Computed values

- GaKGeO4 [P6_3]: LDA (remark: doubtful) hole mass (harmonic mean over directions) 2.318 m_e
- β-SnF2 [P2_12_12_1]: PBE hole mass (harmonic mean over directions) 1.622 m_e
- GeTiO4 [P6_3mc]: LDA (remark: doubtful) hole mass (harmonic mean over directions) 2.423 m_e
- Sn4ZnMgO10 [Amm2], -1% isotropic strain within the (001) plane: PBEsol (remark: doubtful) hole mass (harmonic mean over directions) 1.524 m_e